Simulation summary

crystal	space group	functional	result
KIn2	P6/mmm, hexagonal	DFT-r2SCAN	atomic volume 32 Å3/atom
strontium hafnium sulfide	Pnma, orthorhombic	r2SCAN+rVV10	electron effective mass for density of states calculations 0.65 m0; effective electron mass m_n* in the direction of lowest mass 0.29 m0; effective electron mass m_n* in the direction of largest mass 1.34 m0; energy separation to the next conduction band at the CBM 0.31 eV; hole DOS mass 0.65 m0; hole effective mass in the lightest direction 0.36 m0